Calculated properties

According to DFT (PBEsol), a Nb5Cr4Fe(110) slab (P4/mmm, no. 123) (film thickness 8.6 Å) has an E_surf of 2.79 J m-2.